Relaxed structures from a DFT study of the reaction O-Zr(OMe)3* + H2O → O-Zr(OH)(OMe)2* + MeOH (co-reactant's ligand exchange; following O-H* + Zr(OMe)4 → O-Zr(OMe)3* + MeOH; the grafted Zr is bonded to two O of the surface) on hydroxylated monoclinic ZrO2(-111), with 4.5 bridging OH per nm²

They can include metastable forms, forms that only their symmetry keeps from distorting, and reference structures, such as a clean host or a free molecule. Many lattices were held, and may come from another functional. Learned potentials proposed many of the starting structures, and made any amorphous part.

A slab (3 C, 20 H, 81 O and 37 Zr atoms), relaxed in r2SCAN+rVV10 with the first 45 atoms held:
141
Lattice="11.9703 0 0 -4.9808 11.1149 0 0 0 27.5" pbc="T T F"
H 0.136 2.003 6.001
H 6.455 5.707 6.001
H 0.808 9.414 6
H 7.439 2.71 6.131
H 1.79 6.416 6.131
H -3.862 10.115 6.135
O -0.314 2.757 6.399
O 6.005 6.461 6.4
O 0.357 10.167 6.4
O 7.946 3.331 6.665
O 2.297 7.037 6.664
O -3.355 10.739 6.665
O 10.665 0.424 7.316
O 5.014 4.129 7.315
O -0.636 7.834 7.316
O 4.15 0.677 7.63
O 8.146 0.699 7.563
Zr 9.684 2.355 7.648
O -1.501 4.382 7.631
O 2.496 4.404 7.561
Zr 4.033 6.059 7.648
O -3.154 8.109 7.562
O 4.819 8.087 7.63
Zr -1.617 9.764 7.648
Zr 3.741 2.632 8.046
Zr -1.91 6.337 8.046
Zr 4.411 10.042 8.046
Zr 6.226 0.108 8.101
Zr 0.575 3.813 8.1
Zr 6.894 7.518 8.101
O 1.75 2.014 8.175
O 8.07 5.719 8.178
O 2.42 9.424 8.178
Zr 0.501 0.4 8.405
Zr 6.821 4.106 8.405
Zr 1.17 7.811 8.405
O 5.89 2.14 8.743
O 0.24 5.845 8.743
O 6.559 9.55 8.743
O -0.659 2.231 9.026
O 5.661 5.936 9.027
O 0.01 9.641 9.027
O 8.57 3.07 9.241
O 2.919 6.775 9.241
O -2.731 10.48 9.24
O 3.792 3.011 9.981
O -1.86 6.696 9.995
O 4.469 10.434 9.992
O 6.686 0.184 10.317
O 1.021 3.904 10.31
O 7.354 7.591 10.332
O 0.241 0.315 10.546
O 6.57 4.022 10.544
O 0.915 7.725 10.547
Zr 5.563 2.025 10.841
Zr -0.092 5.735 10.844
Zr 6.217 9.452 10.873
O 4.252 0.467 11.042
O 4.917 7.873 11.025
O -1.408 4.166 11.071
Zr -0.273 2.333 11.162
Zr 6.04 6.037 11.166
Zr 0.394 9.748 11.168
Zr 8.613 3.533 11.29
Zr 2.969 7.265 11.258
Zr -2.681 10.959 11.253
O 4.081 5.446 11.395
O -1.569 9.128 11.395
O 9.753 1.731 11.452
Zr 8.446 0.15 11.606
Zr 2.773 3.875 11.57
Zr -2.879 7.563 11.59
O 1.794 1.875 11.86
O 8.101 5.544 11.927
O 2.456 9.292 11.9
O 7.294 1.984 12.093
O 1.642 5.698 12.115
O -3.994 9.403 12.109
O 4.563 2.975 12.405
O -1.092 6.612 12.449
O 5.209 10.291 12.466
O -0.193 2.823 13.191
O 6.087 6.485 13.199
O 0.412 10.141 13.191
O 3.317 7.34 13.392
O -2.314 11.065 13.39
O 8.91 3.612 13.54
O 8.15 0.067 13.728
O 2.447 3.747 13.677
O -3.224 7.453 13.688
Zr 1.537 1.757 14.007
Zr 2.166 9.191 14.032
Zr 7.819 5.476 14.063
O 0.242 0.173 14.218
Zr 2.15 5.795 14.33
Zr -3.57 9.485 14.318
Zr 7.633 2.009 14.399
Zr 4.549 3.239 14.359
Zr -1.061 7 14.383
O 0.946 7.589 14.362
O 5.665 1.416 14.479
Zr 5.269 10.662 14.49
O 6.583 3.849 14.575
Zr -1.223 3.662 14.755
O 4.175 5.217 14.803
Zr 4.962 7.255 14.774
O -1.49 8.925 14.817
O 6.474 8.878 14.773
Zr -0.71 10.948 14.774
O 0.203 5.209 14.861
O 9.829 1.657 15.026
O -2.327 5.486 15.084
O 3.968 9.129 15.079
O 3.289 1.777 15.162
O 0.48 2.534 15.721
O 6.662 6.31 15.795
O 1.087 10.109 15.75
O -2.724 10.549 16.019
O 3.033 6.832 16.06
H 1.599 10.832 16.159
H 6.372 5.516 16.263
H 1.785 0.186 16.4
O 7.614 1.562 16.429
H 0.98 3.06 16.352
H 2.574 7.598 16.429
O 5.395 10.872 16.744
O 10.133 3.501 16.894
Zr 9.409 1.559 17.126
H 4.85 9.023 17.501
H 6.6 9.353 17.456
H 9.269 5.26 17.57
C 5.617 9.794 17.645
C -1.891 4.574 17.83
H -0.947 5.13 17.808
H 5.57 10.151 18.679
H 9.923 4.178 18.838
O 9.356 1.483 19.076
C 9.377 1.417 20.469
H 9.974 0.562 20.811
H 8.361 1.308 20.865
H 9.817 2.327 20.895

A slab (3 C, 22 H, 82 O and 37 Zr atoms), relaxed in r2SCAN+rVV10 with the first 45 atoms held:
144
Lattice="11.9703 0 0 -4.9808 11.1149 0 0 0 27.5" pbc="T T F"
H 0.136 2.003 6.001
H 6.455 5.707 6.001
H 0.808 9.414 6
H 7.439 2.71 6.131
H 1.79 6.416 6.131
H -3.862 10.115 6.135
O -0.314 2.757 6.399
O 6.005 6.461 6.4
O 0.357 10.167 6.4
O 7.946 3.331 6.665
O 2.297 7.037 6.664
O -3.355 10.739 6.665
O 10.665 0.424 7.316
O 5.014 4.129 7.315
O -0.636 7.834 7.316
O 4.15 0.677 7.63
O 8.146 0.699 7.563
Zr 9.684 2.355 7.648
O -1.501 4.382 7.631
O 2.496 4.404 7.561
Zr 4.033 6.059 7.648
O -3.154 8.109 7.562
O 4.819 8.087 7.63
Zr -1.617 9.764 7.648
Zr 3.741 2.632 8.046
Zr -1.91 6.337 8.046
Zr 4.411 10.042 8.046
Zr 6.226 0.108 8.101
Zr 0.575 3.813 8.1
Zr 6.894 7.518 8.101
O 1.75 2.014 8.175
O 8.07 5.719 8.178
O 2.42 9.424 8.178
Zr 0.501 0.4 8.405
Zr 6.821 4.106 8.405
Zr 1.17 7.811 8.405
O 5.89 2.14 8.743
O 0.24 5.845 8.743
O 6.559 9.55 8.743
O -0.659 2.231 9.026
O 5.661 5.936 9.027
O 0.01 9.641 9.027
O 8.57 3.07 9.241
O 2.919 6.775 9.241
O -2.731 10.48 9.24
O 3.792 3.011 9.981
O -1.86 6.695 9.994
O 4.468 10.435 9.992
O 6.685 0.182 10.315
O 1.022 3.903 10.309
O 7.353 7.591 10.332
O 0.242 0.316 10.545
O 6.57 4.023 10.543
O 0.915 7.726 10.546
Zr 5.565 2.025 10.841
Zr -0.093 5.734 10.844
Zr 6.215 9.453 10.873
O 4.252 0.467 11.04
O 4.917 7.873 11.025
O -1.408 4.166 11.072
Zr -0.273 2.334 11.162
Zr 6.041 6.037 11.166
Zr 0.394 9.748 11.167
Zr 8.611 3.531 11.292
Zr 2.968 7.265 11.258
Zr -2.68 10.959 11.252
O 4.081 5.446 11.394
O -1.569 9.129 11.395
O 9.754 1.731 11.451
Zr 8.444 0.153 11.607
Zr 2.774 3.875 11.57
Zr -2.879 7.564 11.589
O 1.794 1.875 11.859
O 8.102 5.542 11.929
O 2.455 9.292 11.901
O 7.295 1.984 12.086
O 1.642 5.698 12.113
O -3.995 9.406 12.108
O 4.564 2.972 12.407
O -1.092 6.614 12.447
O 5.209 10.293 12.465
O -0.191 2.823 13.192
O 6.088 6.486 13.197
O 0.412 10.146 13.192
O 3.316 7.337 13.391
O -2.313 11.067 13.392
O 8.915 3.609 13.547
O 8.151 0.071 13.73
O 2.447 3.747 13.677
O -3.223 7.457 13.685
Zr 1.538 1.76 14.005
Zr 2.166 9.192 14.03
Zr 7.82 5.476 14.065
O 0.244 0.175 14.22
Zr 2.151 5.794 14.33
Zr -3.57 9.486 14.316
Zr 7.647 2.009 14.429
Zr 4.555 3.238 14.36
Zr -1.061 7.004 14.38
O 0.947 7.589 14.361
O 5.672 1.417 14.497
Zr 5.268 10.664 14.487
O 6.586 3.851 14.575
Zr -1.225 3.662 14.753
O 4.177 5.216 14.802
Zr 4.964 7.255 14.77
O -1.492 8.928 14.824
O 6.476 8.878 14.771
Zr -0.707 10.951 14.774
O 0.204 5.207 14.859
O 9.844 1.647 15.033
O -2.324 5.495 15.077
O 3.968 9.127 15.072
O 3.29 1.776 15.162
O 0.482 2.531 15.735
O 6.662 6.315 15.794
O 1.091 10.108 15.755
O -2.733 10.554 16.029
O 3.032 6.829 16.06
H 1.609 10.828 16.16
H 0.989 3.079 16.343
H 6.381 5.522 16.268
H 1.779 0.217 16.357
O 7.659 1.587 16.433
H 2.567 7.593 16.424
O 5.391 10.843 16.741
O 10.097 3.528 16.879
Zr 9.466 1.564 17.157
H 4.776 8.995 17.442
H -2.211 5.447 17.549
H 6.534 9.278 17.456
C 5.557 9.744 17.622
C -1.669 4.546 17.849
H -0.602 4.78 17.933
H 0.055 1.022 18.629
H 5.475 10.071 18.666
O -0.636 1.676 18.783
H 9.943 4.213 18.829
H 6.758 0.896 18.853
O 8.801 1.167 19.013
H 10.748 1.317 19.472
C 7.571 0.799 19.585
H 2.621 10.874 19.934
H 7.342 1.439 20.446

A slab (3 C, 22 H, 82 O and 37 Zr atoms), relaxed in r2SCAN+rVV10 with the first 45 atoms held:
144
Lattice="11.9703 0 0 -4.9808 11.1149 0 0 0 27.5" pbc="T T F"
H 0.136 2.003 6.001
H 6.455 5.707 6.001
H 0.808 9.414 6
H 7.439 2.71 6.131
H 1.79 6.416 6.131
H -3.862 10.115 6.135
O -0.314 2.757 6.399
O 6.005 6.461 6.4
O 0.357 10.167 6.4
O 7.946 3.331 6.665
O 2.297 7.037 6.664
O -3.355 10.739 6.665
O 10.665 0.424 7.316
O 5.014 4.129 7.315
O -0.636 7.834 7.316
O 4.15 0.677 7.63
O 8.146 0.699 7.563
Zr 9.684 2.355 7.648
O -1.501 4.382 7.631
O 2.496 4.404 7.561
Zr 4.033 6.059 7.648
O -3.154 8.109 7.562
O 4.819 8.087 7.63
Zr -1.617 9.764 7.648
Zr 3.741 2.632 8.046
Zr -1.91 6.337 8.046
Zr 4.411 10.042 8.046
Zr 6.226 0.108 8.101
Zr 0.575 3.813 8.1
Zr 6.894 7.518 8.101
O 1.75 2.014 8.175
O 8.07 5.719 8.178
O 2.42 9.424 8.178
Zr 0.501 0.4 8.405
Zr 6.821 4.106 8.405
Zr 1.17 7.811 8.405
O 5.89 2.14 8.743
O 0.24 5.845 8.743
O 6.559 9.55 8.743
O -0.659 2.231 9.026
O 5.661 5.936 9.027
O 0.01 9.641 9.027
O 8.57 3.07 9.241
O 2.919 6.775 9.241
O -2.731 10.48 9.24
O 3.792 3.011 9.98
O -1.86 6.694 9.995
O 4.467 10.434 9.992
O 6.686 0.182 10.316
O 1.021 3.904 10.311
O 7.354 7.59 10.332
O 0.241 0.316 10.545
O 6.57 4.022 10.543
O 0.916 7.726 10.546
Zr 5.565 2.025 10.841
Zr -0.092 5.734 10.843
Zr 6.215 9.453 10.874
O 4.252 0.467 11.04
O 4.917 7.872 11.025
O -1.407 4.165 11.077
Zr -0.273 2.333 11.167
Zr 6.042 6.036 11.167
Zr 0.394 9.748 11.165
Zr 8.612 3.529 11.292
Zr 2.97 7.264 11.258
Zr -2.682 10.96 11.251
O 9.752 1.73 11.449
O 4.081 5.446 11.395
O -1.569 9.129 11.393
Zr 8.445 0.153 11.61
Zr 2.773 3.876 11.569
Zr -2.878 7.564 11.588
O 1.791 1.877 11.86
O 8.104 5.54 11.93
O 2.458 9.292 11.902
O 7.295 1.985 12.088
O 1.642 5.701 12.115
O -3.993 9.404 12.106
O 4.56 2.971 12.404
O -1.087 6.618 12.445
O 5.207 10.293 12.465
O -0.206 2.804 13.202
O 6.087 6.484 13.198
O 0.417 10.144 13.188
O 3.317 7.341 13.394
O -2.312 11.066 13.387
O 8.917 3.601 13.552
O 8.152 0.073 13.736
O 2.444 3.748 13.674
O -3.221 7.454 13.684
Zr 1.534 1.758 14.008
Zr 2.17 9.192 14.028
Zr 7.819 5.475 14.063
O 0.246 0.169 14.213
Zr 2.151 5.795 14.332
Zr -3.567 9.484 14.314
Zr 7.641 2.019 14.425
Zr 4.55 3.239 14.356
Zr -1.058 6.999 14.377
O 0.951 7.592 14.374
O 5.668 1.417 14.486
Zr 5.274 10.659 14.493
O 6.579 3.855 14.56
Zr -1.226 3.656 14.774
O 4.174 5.216 14.8
Zr 4.964 7.255 14.775
O -1.485 8.927 14.811
O 6.476 8.872 14.76
Zr -0.712 10.953 14.762
O 0.201 5.208 14.859
O 9.819 1.636 15.077
O -2.324 5.49 15.078
O 3.97 9.131 15.086
O 3.29 1.778 15.16
O 0.491 2.54 15.726
O 6.666 6.314 15.793
O 1.095 10.123 15.754
O -2.721 10.545 16.02
O 3.041 6.829 16.063
H 1.607 10.878 16.097
H 6.389 5.525 16.276
H 1.781 0.177 16.401
H 1.006 3.054 16.355
H 2.59 7.6 16.428
O 7.598 1.651 16.45
O 5.47 10.869 16.728
O 10.094 3.479 16.875
Zr 9.401 1.497 17.166
H 6.702 9.335 17.342
H -2.233 5.438 17.406
H 4.958 9.051 17.583
C 5.755 9.802 17.625
C -1.787 4.532 17.823
H -0.735 4.736 18.064
H 1.44 10.395 18.185
H 5.829 10.18 18.65
O 8.258 0.044 18.671
H 9.657 4.26 18.742
H 6.381 0.96 18.768
C 1.862 11.094 18.906
O 9.925 1.79 19.138
H 8.707 0.486 19.419
H 10.622 2.322 19.523
H 1.676 10.725 19.918

A slab (3 C, 22 H, 82 O and 37 Zr atoms), relaxed in r2SCAN+rVV10 with the first 45 atoms held:
144
Lattice="11.9703 0 0 -4.9808 11.1149 0 0 0 27.5" pbc="T T F"
H 0.136 2.003 6.001
H 6.455 5.707 6.001
H 0.808 9.414 6
H 7.439 2.71 6.131
H 1.79 6.416 6.131
H -3.862 10.115 6.135
O -0.314 2.757 6.399
O 6.005 6.461 6.4
O 0.357 10.167 6.4
O 7.946 3.331 6.665
O 2.297 7.037 6.664
O -3.355 10.739 6.665
O 10.665 0.424 7.316
O 5.014 4.129 7.315
O -0.636 7.834 7.316
O 4.15 0.677 7.63
O 8.146 0.699 7.563
Zr 9.684 2.355 7.648
O -1.501 4.382 7.631
O 2.496 4.404 7.561
Zr 4.033 6.059 7.648
O -3.154 8.109 7.562
O 4.819 8.087 7.63
Zr -1.617 9.764 7.648
Zr 3.741 2.632 8.046
Zr -1.91 6.337 8.046
Zr 4.411 10.042 8.046
Zr 6.226 0.108 8.101
Zr 0.575 3.813 8.1
Zr 6.894 7.518 8.101
O 1.75 2.014 8.175
O 8.07 5.719 8.178
O 2.42 9.424 8.178
Zr 0.501 0.4 8.405
Zr 6.821 4.106 8.405
Zr 1.17 7.811 8.405
O 5.89 2.14 8.743
O 0.24 5.845 8.743
O 6.559 9.55 8.743
O -0.659 2.231 9.026
O 5.661 5.936 9.027
O 0.01 9.641 9.027
O 8.57 3.07 9.241
O 2.919 6.775 9.241
O -2.731 10.48 9.24
O 3.795 3.003 9.985
O -1.859 6.711 9.998
O 4.465 10.445 9.984
O 6.681 0.184 10.308
O 1.024 3.898 10.312
O 7.35 7.582 10.326
O 0.244 0.319 10.544
O 6.576 4.028 10.546
O 0.913 7.722 10.542
Zr 5.566 2.026 10.845
Zr -0.106 5.736 10.858
Zr 6.213 9.451 10.87
O 4.916 7.868 11.035
O 4.25 0.465 11.063
O -1.411 4.174 11.062
Zr 0.403 9.739 11.123
Zr -0.264 2.334 11.164
Zr 6.045 6.035 11.166
Zr 8.614 3.538 11.292
Zr 2.97 7.249 11.252
Zr -2.689 10.947 11.267
O 4.081 5.435 11.384
O -1.559 9.134 11.41
O 9.76 1.742 11.456
Zr 8.449 0.165 11.601
Zr 2.774 3.866 11.576
Zr -2.884 7.575 11.596
O 1.809 1.857 11.877
O 8.115 5.557 11.943
O 2.463 9.288 11.881
O 7.305 1.991 12.08
O 1.634 5.687 12.113
O -4.007 9.399 12.083
O 4.577 2.97 12.42
O 5.192 10.303 12.443
O -1.098 6.641 12.47
O 0.435 10.163 13.147
O -0.169 2.866 13.167
O 6.089 6.46 13.199
O 3.296 7.298 13.378
O -2.351 11.014 13.463
O 8.935 3.627 13.556
O 8.158 0.082 13.735
O 2.47 3.74 13.678
O -3.194 7.506 13.714
Zr 1.537 1.763 14.027
Zr 2.195 9.168 14
Zr 7.827 5.481 14.079
O 0.212 0.192 14.225
Zr 2.127 5.78 14.333
O 0.921 7.631 14.344
Zr 7.705 2.036 14.45
Zr 4.565 3.234 14.375
Zr -1.088 7.066 14.412
Zr -3.628 9.494 14.392
O 5.734 1.436 14.484
Zr 5.238 10.655 14.473
O 6.603 3.861 14.581
O 6.406 8.854 14.679
Zr -0.586 10.966 14.66
Zr -1.185 3.694 14.752
O 4.174 5.2 14.822
O 0.164 5.292 14.806
Zr 4.949 7.231 14.757
O 9.89 1.657 15.041
O -1.544 9.033 15.05
O 3.944 9.083 15.021
O 3.335 1.691 15.144
O -2.328 5.528 15.111
O 0.594 2.736 15.628
O 1.134 10.114 15.726
O 6.67 6.34 15.795
O 2.987 6.82 16.049
H 1.662 10.823 16.133
H 6.418 5.563 16.31
H 2.517 7.588 16.399
O -3.554 10.282 16.365
O 7.71 1.648 16.459
H 0.503 2.241 16.466
O 5.109 10.712 16.691
O 10.26 3.475 16.89
H -2.866 9.845 16.879
H 0.588 0.284 17.213
Zr 9.52 1.53 17.171
H 6.191 9.068 17.303
H 4.418 8.944 17.506
H -1.92 5.389 17.625
C 5.282 9.615 17.573
O 0.114 1.06 17.673
C -1.367 4.47 17.843
H -0.293 4.68 17.792
H 0.591 1.239 18.489
H 5.372 9.973 18.605
H -1.62 4.128 18.852
O 9.33 1.533 19.116
C 9.225 1.57 20.504
H 8.173 1.552 20.815
H 9.684 2.482 20.908
H 9.731 0.707 20.957

A slab (3 C, 22 H, 82 O and 37 Zr atoms), relaxed in r2SCAN+rVV10 with the first 45 atoms held:
144
Lattice="11.9703 0 0 -4.9808 11.1149 0 0 0 27.5" pbc="T T F"
H 0.136 2.003 6.001
H 6.455 5.707 6.001
H 0.808 9.414 6
H 7.439 2.71 6.131
H 1.79 6.416 6.131
H -3.862 10.115 6.135
O -0.314 2.757 6.399
O 6.005 6.461 6.4
O 0.357 10.167 6.4
O 7.946 3.331 6.665
O 2.297 7.037 6.664
O -3.355 10.739 6.665
O 10.665 0.424 7.316
O 5.014 4.129 7.315
O -0.636 7.834 7.316
O 4.15 0.677 7.63
O 8.146 0.699 7.563
Zr 9.684 2.355 7.648
O -1.501 4.382 7.631
O 2.496 4.404 7.561
Zr 4.033 6.059 7.648
O -3.154 8.109 7.562
O 4.819 8.087 7.63
Zr -1.617 9.764 7.648
Zr 3.741 2.632 8.046
Zr -1.91 6.337 8.046
Zr 4.411 10.042 8.046
Zr 6.226 0.108 8.101
Zr 0.575 3.813 8.1
Zr 6.894 7.518 8.101
O 1.75 2.014 8.175
O 8.07 5.719 8.178
O 2.42 9.424 8.178
Zr 0.501 0.4 8.405
Zr 6.821 4.106 8.405
Zr 1.17 7.811 8.405
O 5.89 2.14 8.743
O 0.24 5.845 8.743
O 6.559 9.55 8.743
O -0.659 2.231 9.026
O 5.661 5.936 9.027
O 0.01 9.641 9.027
O 8.57 3.07 9.241
O 2.919 6.775 9.241
O -2.731 10.48 9.24
O 3.792 3.009 9.979
O -1.864 6.692 9.996
O 4.468 10.431 9.998
O 6.686 0.179 10.316
O 1.02 3.9 10.308
O 7.354 7.594 10.339
O 0.244 0.315 10.547
O 6.569 4.022 10.542
O 0.915 7.727 10.547
Zr 5.568 2.022 10.841
Zr -0.097 5.732 10.842
Zr 6.212 9.457 10.884
O 4.251 0.465 11.045
O 4.917 7.876 11.031
O -1.407 4.164 11.083
Zr -0.274 2.334 11.163
Zr 6.043 6.037 11.164
Zr 0.396 9.748 11.164
Zr -2.679 10.951 11.249
Zr 8.609 3.525 11.291
Zr 2.969 7.265 11.255
O 9.753 1.731 11.441
O 4.082 5.445 11.389
O -1.572 9.126 11.39
Zr 8.45 0.155 11.619
Zr 2.776 3.876 11.563
Zr -2.882 7.564 11.598
O 1.797 1.871 11.858
O 8.102 5.536 11.934
O 2.462 9.294 11.901
O 7.298 1.98 12.079
O 1.639 5.694 12.105
O -3.998 9.409 12.128
O 4.562 2.973 12.401
O -1.095 6.613 12.446
O 5.23 10.316 12.486
O -0.2 2.787 13.202
O 6.087 6.486 13.195
O 0.41 10.137 13.187
O 3.309 7.321 13.379
O -2.327 11.059 13.394
O 8.915 3.592 13.553
O 8.159 0.074 13.745
O 2.443 3.743 13.672
O -3.229 7.451 13.692
Zr 1.546 1.75 13.984
Zr 2.161 9.183 14.023
Zr 7.815 5.47 14.068
Zr 2.147 5.791 14.315
Zr -3.559 9.485 14.339
O 0.262 0.189 14.355
Zr 4.557 3.233 14.354
Zr -1.062 6.989 14.38
O 0.943 7.583 14.356
O 5.671 1.412 14.481
Zr 7.644 2.001 14.453
Zr 5.261 10.659 14.531
O 6.582 3.848 14.568
Zr -1.253 3.646 14.761
O 4.173 5.211 14.794
Zr 4.96 7.242 14.765
O -1.489 8.914 14.804
O 6.481 8.879 14.796
Zr -0.699 10.945 14.776
O 0.2 5.196 14.854
O 3.965 9.096 15.033
O 9.885 1.644 15.091
O 3.293 1.77 15.148
O -2.33 5.484 15.079
O 1.097 10.102 15.749
O 0.588 2.649 15.756
O 6.659 6.308 15.792
O -2.634 10.55 16.045
H 1.118 3.386 16.082
O 3.016 6.816 16.051
H 1.609 10.82 16.165
H 6.387 5.519 16.279
H 1.944 0.244 16.381
O 7.631 1.596 16.43
H 2.543 7.574 16.418
O 5.135 10.744 16.771
O 10.09 3.514 16.879
H 0.186 1.93 17.098
Zr 9.419 1.55 17.241
H 5.931 8.928 17.348
H -2.184 5.426 17.595
H 4.18 9.11 17.627
C 5.144 9.63 17.65
O -0.244 1.558 17.93
C -1.626 4.521 17.852
H -0.555 4.756 17.884
H 0.081 0.655 18.017
H 5.338 9.96 18.679
H 10.038 4.171 18.844
O 9.007 1.405 19.133
C 8.771 1.276 20.501
H 8.812 0.222 20.801
H 7.78 1.666 20.761
H 9.525 1.826 21.077

A slab (3 C, 22 H, 82 O and 37 Zr atoms), relaxed in r2SCAN+rVV10 with the first 45 atoms held:
144
Lattice="11.9703 0 0 -4.9808 11.1149 0 0 0 27.5" pbc="T T F"
H 0.136 2.003 6.001
H 6.455 5.707 6.001
H 0.808 9.414 6
H 7.439 2.71 6.131
H 1.79 6.416 6.131
H -3.862 10.115 6.135
O -0.314 2.757 6.399
O 6.005 6.461 6.4
O 0.357 10.167 6.4
O 7.946 3.331 6.665
O 2.297 7.037 6.664
O -3.355 10.739 6.665
O 10.665 0.424 7.316
O 5.014 4.129 7.315
O -0.636 7.834 7.316
O 4.15 0.677 7.63
O 8.146 0.699 7.563
Zr 9.684 2.355 7.648
O -1.501 4.382 7.631
O 2.496 4.404 7.561
Zr 4.033 6.059 7.648
O -3.154 8.109 7.562
O 4.819 8.087 7.63
Zr -1.617 9.764 7.648
Zr 3.741 2.632 8.046
Zr -1.91 6.337 8.046
Zr 4.411 10.042 8.046
Zr 6.226 0.108 8.101
Zr 0.575 3.813 8.1
Zr 6.894 7.518 8.101
O 1.75 2.014 8.175
O 8.07 5.719 8.178
O 2.42 9.424 8.178
Zr 0.501 0.4 8.405
Zr 6.821 4.106 8.405
Zr 1.17 7.811 8.405
O 5.89 2.14 8.743
O 0.24 5.845 8.743
O 6.559 9.55 8.743
O -0.659 2.231 9.026
O 5.661 5.936 9.027
O 0.01 9.641 9.027
O 8.57 3.07 9.241
O 2.919 6.775 9.241
O -2.731 10.48 9.24
O 3.791 3.008 9.981
O -1.863 6.693 9.996
O 4.468 10.433 9.996
O 6.686 0.18 10.316
O 1.021 3.9 10.309
O 7.354 7.593 10.337
O 0.244 0.316 10.546
O 6.568 4.022 10.543
O 0.916 7.726 10.547
Zr 5.567 2.023 10.841
Zr -0.095 5.732 10.842
Zr 6.213 9.456 10.88
O 4.251 0.466 11.045
O 4.917 7.874 11.03
O -1.407 4.165 11.081
Zr -0.274 2.333 11.164
Zr 6.041 6.037 11.164
Zr 0.395 9.748 11.165
Zr 8.609 3.527 11.29
Zr 2.969 7.264 11.256
Zr -2.679 10.953 11.25
O 9.753 1.732 11.444
O 4.08 5.444 11.389
O -1.571 9.127 11.392
Zr 8.449 0.154 11.616
Zr 2.775 3.874 11.568
Zr -2.882 7.565 11.595
O 1.796 1.871 11.863
O 8.101 5.539 11.929
O 2.46 9.293 11.902
O 7.296 1.981 12.083
O 1.639 5.693 12.11
O -3.997 9.41 12.12
O 4.563 2.973 12.405
O -1.093 6.612 12.445
O 5.225 10.312 12.477
O -0.195 2.798 13.2
O 6.085 6.479 13.196
O 0.411 10.143 13.188
O 3.313 7.324 13.382
O -2.327 11.061 13.395
O 8.909 3.599 13.546
O 8.159 0.073 13.74
O 2.442 3.742 13.679
O -3.231 7.453 13.688
Zr 1.544 1.746 13.994
Zr 2.16 9.187 14.026
Zr 7.812 5.473 14.063
O 0.254 0.187 14.33
Zr 2.153 5.792 14.317
Zr -3.564 9.483 14.335
Zr 4.556 3.232 14.357
Zr -1.058 6.994 14.377
O 0.948 7.582 14.361
O 5.671 1.412 14.486
Zr 7.642 2 14.45
Zr 5.259 10.66 14.519
O 6.584 3.846 14.583
Zr -1.258 3.653 14.748
O 4.174 5.21 14.798
Zr 4.961 7.249 14.77
O -1.484 8.918 14.793
O 6.475 8.876 14.779
Zr -0.704 10.945 14.779
O 0.206 5.195 14.868
O 3.962 9.103 15.044
O 9.875 1.655 15.069
O -2.328 5.491 15.068
O 3.294 1.768 15.153
O 0.567 2.637 15.769
O 6.661 6.307 15.793
O 1.092 10.104 15.751
O -2.664 10.524 16.038
H 1.084 3.401 16.053
O 3.031 6.823 16.056
H 1.61 10.822 16.161
H 6.374 5.51 16.258
O 7.643 1.553 16.429
H 2.571 7.59 16.42
H 1.857 0.149 16.453
O 5.2 10.772 16.744
O 10.05 3.53 16.856
Zr 9.438 1.541 17.215
H 0.2 1.943 17.167
H 4.751 8.905 17.508
H 6.484 9.326 17.469
H 9.398 5.356 17.576
C 5.478 9.715 17.649
C -1.833 4.584 17.804
H -0.836 5.041 17.773
O -0.225 1.531 17.981
H -0.042 2.127 18.714
H 5.413 10.072 18.682
H 9.956 4.195 18.813
O 8.965 1.58 19.109
H 7.118 1.565 20.016
C 8.183 1.669 20.26
H 8.329 2.638 20.755
H 8.452 0.88 20.974
